{"formula": "monoclinic Ba1 Br3 Cl11 W6", "sg": "P2₁, monoclinic", "case": "(001)-oriented surface", "xc": "DFT-r2SCAN", "IP [eV]": 6.55}
{"formula": "tetragonal ordered ZnSe₀.₅S₀.₅", "sg": "P4̄m2, tetragonal", "xc": "a fit to the RPA's screening (on r2SCAN's bands)", "inverse screening length [Å⁻¹]": 1.26}
{"formula": "Al4SbAs3", "sg": "Pmn21", "case": "(230) surface", "xc": "r2SCAN+rVV10", "surface energy γ [J/m^2]": 0.82}
{"formula": "Cu6Be2Si3", "sg": "Ibam", "xc": "DFT-r2SCAN", "formation energy from the elements [eV atom⁻¹]": 0.12}
{"formula": "tetragonal H5 Li1 Ni4", "sg": "I4/m, tetragonal", "case": "spin-orbit: if heavy", "xc": "anisotropic Eliashberg theory in r2SCAN", "anisotropic Eliashberg Tc with the r2SCAN functional (incl. SOC correction, if any) [K]": 2.7}
{"formula": "monoclinic Si10 Ta2 W3", "sg": "C2/m, monoclinic", "case": "(151̄)-oriented surface", "xc": "DFT-r2SCAN", "surface energy γ [J/m^2]": 1.97}
{"formula": "Nb2CAs MAX phase", "sg": "P63/mmc", "case": "spin-orbit: if heavy", "measured": "resistivity 130 μΩ cm (211 MAX phase, 300 K)", "xc": "phonons alone in r2SCAN, at 300 K", "phonon contribution to the electrical resistivity at 300 K [μΩ-cm]": 18.09, "electronic mean free path ℓ at T = 300 K from r²SCAN, with any spin–orbit coupling correction included [nm]": 7.3}
{"formula": "monoclinic In2 O9 Rh1 V1 Zn2", "sg": "C2/m, monoclinic", "xc": "DFT-HSE06", "maximum phonon frequency ω_max at Γ (HSE06, no NAC) [cm^-1]": 879}
{"formula": "CoZn", "sg": "P4/mmm", "case": "(100) surface", "xc": "DFT-r2SCAN", "surface energy γ [J/m^2]": 1.81}
{"formula": "orthorhombic In1 Sn4 Sr1", "sg": "Cmmm, orthorhombic", "case": "(131)-oriented surface", "xc": "DFT-PBEsol", "surface energy γ [J/m^2]": 0.41}
{"formula": "MgNiZn2Ge", "sg": "P4/nmm", "case": "(001) surface, no spin", "xc": "DFT-PBEsol", "vacuum work function [eV]": 3.51}
{"formula": "orthorhombic In3 Te3 Tl1", "sg": "Pnnm, orthorhombic", "xc": "r2SCAN+rVV10", "incompressibility [GPa]": 31}
{"formula": "monoclinic As4 Hg1 Si2 Zn1", "sg": "Pc, monoclinic", "case": "gap: own, wavelength: 1064, thickness: 500", "xc": "r2SCAN with independent particles and HSEsol's gap", "spread in the absorption edge across light polarizations [eV]": 0.18, "absorption coefficient at 1064 nm [per μm]": 0.00, "photovoltaic efficiency limit for an absorber thickness of 500 nm [%]": 25.6, "electronic contribution to the relative permittivity at the independent-particle level": 11.44}
{"formula": "hexagonal C6 Li1", "sg": "P6₃/mmc, hexagonal", "xc": "DFT-r2SCAN", "magnetic moment per atom [Bohr magnetons per atom]": 0.00}
{"formula": "Tl3ScSi2Te6", "sg": "P-31c", "xc": "r2SCAN+rVV10", "shear modulus [GPa]": 11, "Young's modulus [GPa]": 31}
{"formula": "rhombohedral Al3 B1", "sg": "R3̄m, rhombohedral", "xc": "DFT-r2SCAN", "formation energy from the elements [eV atom⁻¹]": 0.02}